First-principles data

Task: estimate the DFT-r2SCAN result for Ti6CoTe2 in No. 189.
Answer: nearest neighbours (Ti–Co) 2.42 Å and nearest neighbours (Ti–Te) 2.80 Å